Computed values

Crystal, Case, Method, Remark, Shortest non-bonded adsorbate H to surface Co distance [Å]
"butanal adsorbed on Co(0001), with a full layer of H in fcc hollows", 1.19 intact molecules per nm², r²SCAN+rVV10, "at best metastable, as a reacted form is lower in r2SCAN+rVV10", 2.96